DFT results

Compound, Space group, Case, Method, Remark, Result
SiH2I2 on an otherwise clean Co(0001) surface, -, 1.19 intact molecules per nm², rev-vdW-DF2, "at best metastable, as a reacted form is lower in r2SCAN+rVV10", shortest bond from adsorbate I to surface Co 2.66 Å
a-InGaZnO (In:Ga:Zn = 3:1:2), -, "In atom (bonded to 6 O; 3.69 Å from the defect) at an O vacancy holding one H (charge +1; as H on metal; the missing O was bonded to 2 In, 1 Ga and 1 Zn; nearest metals Zn at 1.8 Å, In at 2.0 Å, In at 2.1 Å, Ga at 2.8 Å and Ga at 3.5 Å)", r2SCAN meta-GGA, "such values missed their lab check, which had only other elements; a learned potential made the glass", quadrupole coupling C_Q of ¹¹⁵In 98 MHz; field-gradient asymmetry η 0.20
unsupported (100) nanosheet comprising 6 cationic layers of m-HfO2 (P21/c), -, HCl uptake: 2 per 27 Å² per face, r2SCAN+rVV10, the same calculation in HSE06 missed its lab check; sensitive to the arrangement of H; the k-mesh can miss a band edge, "ionisation energy (from the bulk band edge, mean of both faces) 8.62 eV"
GaN, -, "silicon substituting for nitrogen, M_tot = 1 μ_B at q = 0, M_tot = 0 μ_B at q = -1", r2SCAN meta-GGA, such energies were too low in their lab check, vertical emission energy if radiative (electron capture at charge 0) 0.60 eV; vertical photoionization energy (electron release from charge -1) 1.52 eV; vertical emission energy if radiative (hole capture at charge -1) 0.84 eV; vertical photoionization energy (hole release from charge 0) 1.76 eV
free-standing (01-11) film of 6 cation layers cut from hexagonal (P-3m1) La2O3, -, "2×1 slab with H2O adsorbed on both sides, 1 per 55 Å² on each, indexed to a 3.9 × 3.9 × 6.1 Å cell", r2SCAN+rVV10, not checked against measurements, mean bond length of OH bound to 3 cations (at the surface) 2.62 Å; mean Bader charge of OH bound to 3 cations (at the surface) -0.79 e
monoclinic Ga2O3, -, interstitial nickel atom, G0W0@r2SCAN + r2SCAN relaxation energies, a lower state may be missing; less sure for a partly filled d or f shell; the host's gap may be too narrow; not converged with the cell's size; not checked against measurements, transition level above valence band (+1/0) 4.26 eV
neutral Si–O bond hydrolysis in Si(OH)3–OSiH3 (SiO2 cluster model) in water, -, "no further explicit waters, etchant at 1 mol/L, associative path", ωB97M-V/C-PCM//B3LYP-D4, this method missed its lab check, "Gibbs energy of the reactant complex relative to the separated reactants (25 °C) 9.3 kJ/mol; Gibbs energy of the first transition state relative to the separated reactants (Si-O forms, 25 °C) 104.8 kJ/mol; Gibbs energy of the intermediate relative to the separated reactants (adduct, 25 °C) 101.6 kJ/mol; Gibbs energy of the second transition state relative to the separated reactants (Si-O breaks and H transfer, 25 °C) 142.0 kJ/mol; Gibbs energy of the product complex relative to the separated reactants (25 °C) 29.5 kJ/mol"
polar Pca2₁ HfO2 with cation-site fractions of 3.12% Sc and 3.12% Nb, -, "cell and ions relaxed to zero stress, single Hf30ScNbO64 SQS cell", DFT (PBEsol), not checked against measurements, Hill bulk modulus 218 GPa; Hill shear modulus 112 GPa
β-phase Si3N4(0001) with surface group densities of 6.0 nm⁻² (NH2) and 6.0 nm⁻² (NH), -, "reaction N-Hf(NEtMe)3* + N2H4 → N-Hf(NEtMe)2(NHNH2)* + HNEtMe (co-reactant's ligand exchange; following N-H* + Hf(NEtMe)4 → N-Hf(NEtMe)3* + HNEtMe; the grafted Hf is bonded to one NH and one NH2 of the surface), surface supercell of 1.50 nm²", HSE06-D3(BJ)//r2SCAN+rVV10, not checked against measurements, "adsorption energy before reaction (negative if bound) -0.80 eV; reaction energy (from the separated reactants to the separated products) -0.17 eV; reaction energy (from the separated reactants to the separated products, at the best site found) -0.44 eV; reaction energy (from the separated reactants to the adsorbed products, before desorption) -0.30 eV; desorption energy of the gaseous product 0.13 eV"
"loss of one Br atom from adsorbed MoBr2 to the surface, forming MoBr* and Br*, on Si-terminated MoSi2(112) in the tetragonal phase", -, -, RPBE//rev-vdW-DF2, -, activation barrier from the adsorbed reactant 0.52 eV
third transition state in the aqueous cleavage of the Ga-O bond of [Ga(OH)3-OSi(OH)3]⁻ (a cluster model of a silicate of Ga) by HF with H3O⁺, -, "3 further explicit waters, etchant at 1 mol/L, its parts already together, a path on which the metal first binds the new group; at this point: Ga-O breaks", ωB97M-V/SMD//B3LYP-D4, -, Ga-O Wiberg bond order (bond to the leaving group) 0.13; intrinsic atomic orbital charge on the central Ga 1.40 e; intrinsic atomic orbital charge on the leaving O -0.89 e
the aqueous oxidation of the Ge-Si bond of GeH2(SiH3)-SiH3 (a cluster model of SiGe) by H2O2, -, "3 further explicit waters, etchant at 1 mol/L, multistep oxidation", ωB97M-V/C-PCM//B3LYP-D4, this method missed its lab check, "Gibbs energy of the reactant complex relative to the separated reactants (25 °C) 38.5 kJ/mol; Gibbs energy of the intermediate relative to the separated reactants (with the bond whole, 25 °C) 114.1 kJ/mol; Gibbs energy of the second transition state relative to the separated reactants (Ge-O forms, Ge-Si breaks, O-O breaks and 2 H transfers, 25 °C) 138.9 kJ/mol; Gibbs energy of the product complex relative to the separated reactants (25 °C) -391.3 kJ/mol"
Al, Fm-3m, "free-standing 0.46 nm diameter [110] nanowire, 3 atoms per repeat", RPBE on rescaled r2SCAN geometries, this method missed its lab check on elements' work functions, work function 4.38 eV
amorphous In-Ga-Zn oxide (In:Ga:Zn = 3:2:1), -, "Zn atom (bonded to 4 O; 3.94 Å from the defect) at interstitial H (charge -1; as a hydroxyl; nearest metals Zn at 2.3 Å, In at 2.5 Å, Ga at 2.6 Å, In at 2.8 Å and In at 3.4 Å)", HSE06 on r2SCAN geometries, "such values missed their lab check; a learned potential made the glass; it may ionize in a larger cell; metals trap two of the electrons, and in HSE06 such forms are almost never as stable as charge +1; the sign means little, as η is near 1", quadrupole coupling C_Q of ⁶⁷Zn -35.7 MHz
gas-phase dissociation InMe2(GeH3)⁺ → InMe2 + GeH3⁺, -, -, ωB97M-V//ωB97X-D3(BJ), not checked against measurements, dissociation energy at 0 K 2.62 eV
Si, -, "nitrogen substitutional paired with a gold substitutional, charge -1, Cs symmetry, atom: the defect's N, with 3 Si as neighbours", r2SCAN meta-GGA, -, "single-atom (Einstein) wavenumber (stiffest axis, with all other atoms held) 596 cm-1; single-atom (Einstein) wavenumber (middle axis, with all other atoms held) 593 cm-1; single-atom (Einstein) wavenumber (softest axis, with all other atoms held) 327 cm-1"
gaseous TaCl4(OEt), -, name: tetrachloro(ethoxo)tantalum, binary-encounter-Bethe (BEB) theory on Hartree-Fock orbitals with an ωB97M-V threshold, not checked against measurements; Hartree-Fock's electronic state may differ from DFT's, "electron-impact ionization rate coefficient (Maxwellian electrons, kT = 2 eV) 2.6e-16 m³/s; electron-impact ionization rate coefficient (Maxwellian electrons, kT = 3 eV) 2.8e-15 m³/s; electron-impact ionization rate coefficient (Maxwellian electrons, kT = 5 eV) 2.3e-14 m³/s; electron-impact ionization rate coefficient (Maxwellian electrons, kT = 10 eV) 1.4e-13 m³/s"
Ge–H bond oxidation in GeH(GeH3)2-H (Ge cluster model) by aqueous HO2⁻, -, "one-step oxidation pathway at c_etchant = 1 M, model with 2 additional explicit H₂O", ωB97M-V/SMD//B3LYP-D4, "this method missed its lab check; B3LYP-D4 and ωB97M-V disagree, so the saddle may be misplaced; probably too high, as this functional overestimates saddles with a long O-O bond; ωB97M-V's barriers for Ge and SiGe are far above those from measured etch rates", "Gibbs energy barrier at 25 °C (largest rise from the reactants or any minimum reached first) 140.9 kJ/mol; log10 of the Eyring rate per bond in s⁻¹ (25 °C, 1 mol/L of etchant) -11.9; log10 of the second-order Eyring rate constant per bond in L mol⁻¹ s⁻¹ (25 °C, dilute limit) -11.9"
4-layer stack of BN in Ab Bc Ca Bc stacking, -, "bottom-up stacking notation, uppercase anions", rev-vdW-DF2 with spin-orbit coupling, not checked against measurements, mean electrostatic potential at layer 2's atoms minus layer 1's (from the bottom) 162.6 mV; mean electrostatic potential at layer 3's atoms minus layer 2's (from the bottom) 135.3 mV; mean electrostatic potential at layer 4's atoms minus layer 3's (from the bottom) -156.6 mV
SiH2I adsorbed on Ti5Si3(0001) exposing both Si and Ti atoms, -, -, r2SCAN+rVV10//rev-vdW-DF2, "the same calculation in rev-vdW-DF2 missed its lab check; run without spin, with rev-vdW-DF2's change with spin added; the program warned about an electronic state", "formation energy (against SiH4(g), HI(g) and H2(g)) -3.42 eV"
HI on Mo(110) with 8.9 preadsorbed Cl atoms per nm², -, A = 1.12 nm², rev-vdW-DF2, -, I-H bond length within the adsorbate 1.63 Å
amorphous In-Ga-Zn oxide (In:Ga:Zn = 4:2:3), -, "O atom (bonded to 2 In, 1 Ga and 1 Zn; 2.64 Å from the defect) at an O vacancy (charge +2; the missing O was bonded to 2 In, 1 Ga and 1 Zn; nearest metals Zn at 2.0 Å, In at 2.2 Å, Ga at 2.3 Å, In at 2.6 Å and Zn at 3.1 Å)", r2SCAN meta-GGA, "not checked against measurements; a learned potential made the glass; without the cell's charged background, about 0.2 eV higher per unit of positive charge; with the core hole its sign may differ", initial-state O 1s binding-energy shift (relative to its element's mean in the defect-free film) 0.36 eV; initial-state O 1s binding-energy shift (relative to the same atom without the defect) 0.11 eV
gas-phase reaction Te(NH2)2 → Te(NH2) + NH2, -, -, a collision-limit estimate on r2SCAN-D4//PBE0-D3(BJ), not checked against measurements, log10 of an upper bound on the high-pressure rate constant in s⁻¹ (200 °C) -5.3; log10 of an upper bound on the high-pressure rate constant in s⁻¹ (300 °C) -1.2; log10 of an upper bound on the high-pressure rate constant in s⁻¹ (400 °C) 1.6
adsorbed AlCl2 on Rh(211), -, -, RPBE//rev-vdW-DF2, "the same calculation in rev-vdW-DF2 missed its lab check; some starts fell apart, so it may be short-lived", "formation energy (against Al(s), HCl(g) and H2(g)) -3.78 eV"